First-principles data

Ni3ZnAl2 [P4/mmm] by MACE-MPA-0 (machine-learned potential) (remark: without LO-TO splitting) -> top zone-centre optical mode 319 1/cm
PtPdIn [C2/m, no. 12], [010]–[001] shear strain: +3.6% by PBEsol (remark: without LO-TO splitting) -> top zone-centre optical mode 194 1/cm